DFT results

We ran r²SCAN on the In-doped a-Ti0.33Si0.67/Si contact (sample 2, dopant on Si site 1 in plane 3, with 4 Si neighbors) and found that its V_doped − V_undoped is 2.10 Å3, its post-dopant-removal residual energy is -1e-05 eV and its residual volume change after dopant removal (absolute value) is 0.29 Å3.
We ran r²SCAN on a substitutional antimony impurity at the amorphous-Ti0.50Si0.50-on-Si contact (sample 11, atomic plane 2, Si site 4, first shell of 3 Ti and 2 Si) and found that its V_doped − V_undoped is 7.12 Å3, its post-dopant-removal residual energy is 0.00011 eV and its residual volume change after dopant removal (absolute value) is 0.031 Å3.
When the Ge-site Ga impurity in the amorphous overlayer of the Ti0.50(Si,Ge)0.50/Si0.5Ge0.5 contact (wide sample #3, site #15, neighbors Ti ×6, Ge ×1, Si ×1) is calculated with r²SCAN, the V_doped − V_undoped is -0.799 Å3, the post-dopant-removal residual energy is 0.0011 eV and the residual volume change after dopant removal (absolute value) is 0.070 Å3.
When C_i in the film of the a-Ti0.50(Si,Ge)0.50/Si0.5Ge0.5 contact stack (site 3, neighbors Ti ×1 and Ge ×2, sample #4) is calculated with r²SCAN, the V_doped − V_undoped is 0.934 Å3, the post-dopant-removal residual energy is 0.0016 eV and the residual volume change after dopant removal (absolute value) is 0.087 Å3.
We ran r²SCAN on substitutional Ga on Si site 4 (6 Ti and 2 Si neighbors) in the film of the amorphous Ti0.50Si0.50/Si contact (sample 15) and found that its V_doped − V_undoped is 2.01 Å3, its post-dopant-removal residual energy is 0.0016 eV and its residual volume change after dopant removal (absolute value) is 0.061 Å3.
When S_Si at the a-Ti0.50Si0.50/Si contact (plane 4, site 6, 4 Si neighbours, wide sample 8) is calculated with r²SCAN, the V_doped − V_undoped is 3.73 Å3, the post-dopant-removal residual energy is 0.0010 eV and the residual volume change after dopant removal (absolute value) is 0.48 Å3.
We ran r²SCAN on P replacing Si in atomic layer 5 of the interface between amorphous Ti0.50(Si,Ge)0.50 and Si0.5Ge0.5 (site 3, coordinated to 1 Ge and 3 Si, wide sample 3) and found that its V_doped − V_undoped is -0.142 Å3, its post-dopant-removal residual energy is -0.00062 eV and its residual volume change after dopant removal (absolute value) is 0.25 Å3.
When the amorphous Ti0.50(Si,Ge)0.50 contact to Si0.5Ge0.5 with B substituted for Ge at film site 24 (neighbours: 7 Ti, wide sample 6) is calculated with r²SCAN, the V_doped − V_undoped is -11.8 Å3, the post-dopant-removal residual energy is 0.0017 eV and the residual volume change after dopant removal (absolute value) is 1.9 Å3.
We ran r²SCAN on a substitutional phosphorus impurity at the amorphous-Ti0.50Si0.50-on-Si contact (sample 7, atomic plane 1, Si site 3, first shell of 4 Ti and 2 Si) and found that its V_doped − V_undoped is -0.744 Å3, its post-dopant-removal residual energy is 0.00048 eV and its residual volume change after dopant removal (absolute value) is 0.098 Å3.
We ran r²SCAN on the B-doped a-Ti0.50Si0.50/Si contact (sample 26, dopant on Si site 1 in plane 3, with 4 Si neighbors) and found that its V_doped − V_undoped is -11.6 Å3, its post-dopant-removal residual energy is 0.0014 eV and its residual volume change after dopant removal (absolute value) is 0.36 Å3.
We ran r²SCAN on sample 17 of the junction between amorphous Ti0.50Si0.50 and the underlying Si with one As atom in an interstice of the film (site 3, coordination shell of 4 Ti and 4 Si) and found that its V_doped − V_undoped is 15.5 Å3, its post-dopant-removal residual energy is -3e-05 eV and its residual volume change after dopant removal (absolute value) is 0.046 Å3.
When In for Si in plane 3 (site 1, with 2 Ge and 2 Si as neighbours) at a contact of amorphous Ti0.50(Si,Ge)0.50 on Si0.5Ge0.5, sample 9 is calculated with r²SCAN, the V_doped − V_undoped is 6.10 Å3, the post-dopant-removal residual energy is 0.0017 eV and the residual volume change after dopant removal (absolute value) is 0.64 Å3.